Computed values

When the etch step SOCl2(g) → Cl (on 1 Si) + SOCl (on 1 Si) (SOCl2 breaking its S-Cl bond) on bare Si(100) slab with p(2×2) dimer buckling (periodic slab with a lateral area of 1.18 nm²) is calculated with HSE06-D3(BJ)//r²SCAN+rVV10 (remark: its electronic state is in doubt; its k-points omit Γ, so the gap may be too wide), the computed gap of the thin slab with its surface states (with the products adsorbed) is 0.60 eV.
We ran HSE06-D3(BJ)//r²SCAN+rVV10 on the etch step HBr(g) → Br (on 1 Ga) + H (on 1 O) (HBr splitting its H-Br bond, starting over Ga and O) on fluorinated β-Ga2O3(010), with 2.9 terminal F and 8.7 bridging F per nm² (1.37 nm² cell) (remark: the surface is metastable, as it has a lower form) and found that its computed gap of the thin slab with its surface states (before the step) is 4.51 eV, its highest occupied level of the slab (before the step, relative to vacuum) is -9.85 eV, its lowest unoccupied level of the slab (before the step, relative to vacuum) is -5.34 eV, its computed gap of the thin slab with its surface states (at the transition state) is 3.77 eV and its computed gap of the thin slab with its surface states (with the products adsorbed) is 3.02 eV.
When the etch step *NH + HF(g) → F (on 1 Al) + *NH-H (HF splitting its H-F bond) on AlN(10-10) with each surface Al terminated by one F and each surface N by one H (periodic slab with a lateral area of 0.93 nm²) is calculated with HSE06-D3(BJ)//r²SCAN+rVV10 (remark: the product has a lower form), the computed gap of the thin slab with its surface states (with the products adsorbed) is 6.04 eV.
We ran r²SCAN+rVV10 on the etch step (*O)3SiF + PF3(g) → (*O)2SiF2 + *OPF2 (PF3 breaking the Si-O back bond) on noncrystalline SiO2 surface with 4.1 OH per 100 Å² (at the Si atom initially bonded to one F (1.58 Å) and three O (1.60, 1.61, 1.63 Å), 1.63 Å bond cleaved, 1.45 nm² surface cell) (remark: one patch of a glass that a learned potential made; one site of one small amorphous model; the reference surface relaxed to a lower form; the surface is metastable, as it has a lower form) and found that its computed gap of the thin slab with its surface states (before the step) is 6.22 eV, its computed gap of the thin slab with its surface states (at the transition state) is 5.62 eV and its computed gap of the thin slab with its surface states (with the products adsorbed) is 5.82 eV.
We ran HSE06-D3(BJ)//r²SCAN+rVV10 on the etch step (*Ge)(*Si)Si(OH)2 + H2O(g) → (*Ge)Si(OH)3 + *SiH (H2O breaking the Si-Si back bond; once the site has reacted with 1 H2O) on H-terminated Si0.5Ge0.5(100)-(2×1) with one H per dimer atom (at the Si that starts bonded to O at 1.64, O at 1.65, Si at 2.36 and Ge at 2.41 Å, whose 2.36 Å bond breaks, 1.22 nm² cell) (remark: its k-points omit Γ, so the gap may be too wide; one random arrangement of the alloy) and found that its computed gap of the thin slab with its surface states (before the step) is 2.10 eV, its highest occupied level of the slab (before the step, relative to vacuum) is -5.20 eV, its lowest unoccupied level of the slab (before the step, relative to vacuum) is -3.09 eV, its computed gap of the thin slab with its surface states (at the transition state) is 1.76 eV and its computed gap of the thin slab with its surface states (with the products adsorbed) is 2.19 eV.
When the etch step (*Ge)GeF3 + HF(g) + H2O(g) → *GeH + GeF4(g) + H2O(g) (HF breaking the last Ge-Ge back bond, with H2O as the proton's relay; once the site has reacted with 2 HF) on (2×1) Ge(100) with one hydrogen atom chemisorbed on each atom of the surface dimers (periodic slab with a lateral area of 1.28 nm²) is calculated with HSE06-D3(BJ)//r²SCAN+rVV10 (remark: its k-points omit Γ, so the gap may be too wide), the computed gap of the thin slab with its surface states (before the step) is 1.85 eV, the highest occupied level of the slab (before the step, relative to vacuum) is -5.67 eV, the lowest unoccupied level of the slab (before the step, relative to vacuum) is -3.82 eV and the computed gap of the thin slab with its surface states (at the transition state) is 1.63 eV.
We ran HSE06-D3(BJ)//r²SCAN+rVV10 on the etch step (*N)3Si(NH2) + H2O(g) → (*N)2Si(NH2)(OH) + *NH (H2O breaking the Si-N back bond) on amorphous Si3N4 substrate covered with NH2 at 4.3 per nm² and NH at 4.3 per nm² (four-coordinate Si site, Si-N = 1.72/1.75/1.77/1.77 Å in the initial state, 1.77 Å bond dissociates, 1.16 nm² periodic cell) (remark: one patch of a glass that a learned potential made; one site of one small amorphous model; the surface is metastable, as it has a lower form) and found that its computed gap of the thin slab with its surface states (before the step) is 4.34 eV, its highest occupied level of the slab (before the step, relative to vacuum) is -5.17 eV and its lowest unoccupied level of the slab (before the step, relative to vacuum) is -0.83 eV.
We ran r²SCAN+rVV10 on the reaction SiH4(g) + H* → SiH3* + H2(g) (exchange with a surface group; the molecule's Si atom gives one of its own H atoms to the leaving group, and takes the surface's) at a surface C atom on SiC (4H polytype, (000-1) face, H-covered) (periodic cell with a 0.98 nm² cross section) (remark: its k-points omit Γ, so the gap may be too wide) and found that its computed gap of the thin slab with its surface states (before the step) is 3.24 eV and its computed gap of the thin slab with its surface states (after the step, with any gaseous product gone) is 3.24 eV.
We ran HSE06-D3(BJ)//r²SCAN+rVV10 on the etch step CHF3(g) → CF2 (near the surface, with no covalent bond to it) + F (on 1 Sn) + H (on 1 O) (CHF3 breaking its C-F bond) on bare rutile SnO2(110) slab (periodic slab with a lateral area of 1.29 nm²) (remark: sensitive to the slab's thickness; the product is barely a minimum) and found that its computed gap of the thin slab with its surface states (with the products adsorbed) is 2.43 eV.
When the reaction O-H* + SiCl4 → O-SiCl3* + HCl (first ligand exchange) on amorphous InGaZnO4 with 6.9 OH per nm² (1.16 nm² cell) is calculated with HSE06-D3(BJ)//r²SCAN+rVV10 (remark: one patch of a glass that a learned potential made), the computed gap of the thin slab with its surface states (before the step) is 3.01 eV, the highest occupied level of the slab (before the step, relative to vacuum) is -6.69 eV, the lowest unoccupied level of the slab (before the step, relative to vacuum) is -3.68 eV, the computed gap of the thin slab with its surface states (at the transition state) is 2.91 eV, the computed gap of the thin slab with its surface states (after the step, with any gaseous product gone) is 2.94 eV and the highest occupied level of the slab (after the step, with any gaseous product gone, relative to vacuum) is -6.88 eV.
When the etch step CH2F2(g) → CH2F (on 1 Mg and 1 O) + F (on 1 Mg) (CH2F2 breaking its C-F bond) on bare MgO(100) slab (periodic slab with a lateral area of 1.41 nm²) is calculated with HSE06-D3(BJ)//r²SCAN+rVV10, the computed gap of the thin slab with its surface states (before the step) is 4.87 eV, the highest occupied level of the slab (before the step, relative to vacuum) is -6.11 eV, the lowest unoccupied level of the slab (before the step, relative to vacuum) is -1.24 eV, the computed gap of the thin slab with its surface states (at the transition state) is 3.58 eV and the computed gap of the thin slab with its surface states (with the products adsorbed) is 4.90 eV.
We ran HSE06-D3(BJ)//r²SCAN+rVV10 on the reaction Sn (adatom) + Sb (top layer) → Sn (top layer) + Sb (adatom) (incorporation of an adatom) on clean Si(001)-2×1, with its top layer of Sb (periodic cell with a 2.36 nm² cross section) (remark: includes a rearrangement of the surface; its k-points omit Γ, so the gap may be too wide) and found that its computed gap of the thin slab with its surface states (with Sn as an adatom) is 1.32 eV, its highest occupied level of the slab (with Sn as an adatom, relative to vacuum) is -5.25 eV, its lowest unoccupied level of the slab (with Sn as an adatom, relative to vacuum) is -3.93 eV, its computed gap of the thin slab with its surface states (with Sn in the top layer, and the Sb atom that it displaced as an adatom nearby) is 1.20 eV, its highest occupied level of the slab (with Sn in the top layer, and the Sb atom that it displaced as an adatom nearby, relative to vacuum) is -5.32 eV and its lowest unoccupied level of the slab (with Sn in the top layer, and the Sb atom that it displaced as an adatom nearby, relative to vacuum) is -4.12 eV.
We ran HSE06-D3(BJ)//r²SCAN+rVV10 on the etch step HBr(g) → Br (on 1 Zn) + H (on 1 O) (HBr splitting its H-Br bond, starting over Zn and O) on adsorbate-free wurtzite-type ZnO(10-10) (periodic slab with a lateral area of 1.34 nm²) and found that its computed gap of the thin slab with its surface states (before the step) is 2.51 eV, its highest occupied level of the slab (before the step, relative to vacuum) is -6.72 eV, its lowest unoccupied level of the slab (before the step, relative to vacuum) is -4.21 eV and its computed gap of the thin slab with its surface states (with the products adsorbed) is 2.55 eV.
When the reaction InCl(g) → InCl* (adsorption of a growth species) on clean GaP(001)-2×4 with mixed dimers (2.36 nm² cell) is calculated with HSE06-D3(BJ)//r²SCAN+rVV10 (remark: its k-points omit Γ, so the gap may be too wide), the computed gap of the thin slab with its surface states (before adsorption) is 1.93 eV, the highest occupied level of the slab (before adsorption, relative to vacuum) is -5.05 eV, the lowest unoccupied level of the slab (before adsorption, relative to vacuum) is -3.12 eV, the computed gap of the thin slab with its surface states (with the molecule adsorbed) is 1.93 eV, the highest occupied level of the slab (with the molecule adsorbed, relative to vacuum) is -5.13 eV and the lowest unoccupied level of the slab (with the molecule adsorbed, relative to vacuum) is -3.20 eV.
We ran HSE06-D3(BJ)//r²SCAN+rVV10 on the etch step HF(g) → F (on 1 Al) + H (on 1 O) (HF splitting its H-F bond, starting over Al and O) on α-Al2O3 (1-102) surface without adsorbates (periodic slab with a lateral area of 1.22 nm²) and found that its computed gap of the thin slab with its surface states (before the step) is 5.74 eV, its highest occupied level of the slab (before the step, relative to vacuum) is -7.38 eV, its lowest unoccupied level of the slab (before the step, relative to vacuum) is -1.64 eV and its computed gap of the thin slab with its surface states (with the products adsorbed) is 5.71 eV.
We ran HSE06-D3(BJ)//r²SCAN+rVV10 on the etch step *NH + HCl(g) → Cl (on 1 Ga) + *NH-H (HCl splitting its H-Cl bond) on GaN(10-10) passivated with a single OH on every outermost Ga and a single H on every outermost N (periodic slab with a lateral area of 0.99 nm²) and found that its computed gap of the thin slab with its surface states (before the step) is 3.84 eV, its highest occupied level of the slab (before the step, relative to vacuum) is -7.14 eV, its lowest unoccupied level of the slab (before the step, relative to vacuum) is -3.30 eV, its computed gap of the thin slab with its surface states (after the step, with any gaseous product gone) is 3.83 eV, its highest occupied level of the slab (after the step, with any gaseous product gone, relative to vacuum) is -7.48 eV and its lowest unoccupied level of the slab (after the step, with any gaseous product gone, relative to vacuum) is -3.64 eV.